Simulation summary

| Formula | Space group | System | Method | Remark | Result |
|---|---|---|---|---|---|
| Sm2CrN3 | Immm, #71 | - | r²SCAN linear response | - | Curie-Weiss temperature from linear response 232 K; mean-field Néel temperature T_N from linear-response theory 1325 K |
| Ti2MoCr | P4/nmm, #129 | - | r2SCAN | - | cell volume per atom 15.8 Å³ per atom |
| Ga2Se | P-3m1 | - | r²SCAN+rVV10 | - | cell volume per atom 20.4 Å³ per atom |
| GdPaO4 | R-3m | - | r2SCAN | - | calculated band gap 3.53 eV |
| Mo2CoSn | Pmmm, #47 | - | r2SCAN | - | cell volume per atom 15.5 Å³ per atom |
| CaGe2Bi2 | P-3 | - | r2SCAN | - | ΔH_f -0.30 eV atom⁻¹ |
| TiV2O6 | C2/m, #12 | - | r²SCAN+U | - | cell volume per atom 13.3 Å³ per atom |
| Sr2V2O5 | Pnma, #62 | - | r²SCAN+U | - | G-modulus 60 GPa; modulus of elasticity in tension 157 GPa |
| cobalt dibromide | Pnma, #62 | (100) face | r²SCAN+rVV10 | - | surface energy σ 0.32 J/m2 |
| RuPoBr6 | P-1 | - | r²SCAN+rVV10 | the magnetic order is undecided | maximum on-site magnetic moment 0.58 Bohr magnetons; saturation magnetic polarisation J_s 0.02 T; absolute DOS spin polarization at E_F 99 %; ferromagnetic stabilization energy relative to the lowest competing magnetic order 0.0 meV per magnetic atom |
| BaLa3Y2ScHfO12 | P1, #1 | (010) face | r2SCAN | - | surface energy σ 1.17 J/m2 |
| TaNiP | P-62m | - | r2SCAN | - | ΔH_f -0.74 eV atom⁻¹ |